Formula & Symmetry & System & Theory & Quadrupole coupling eQVzz/h of ⁶⁹Ga [MHz] & Net spin on the atom (in its Voronoi cell) [electrons] \\
\hline
wurtzite GaN & P63mc & Fe on Ga's site next to interstitial Li, charge 0, spin 2, about Cs symmetry, nucleus: Ga with 4 N at 1.92 to 2.00 Å and 1 Li at 2.36 Å, 3.39 Å from the atom with the most spin, mean of 2 alike & DD-PBE0 on HSE06 geometries & 17.6 & 0.005 \\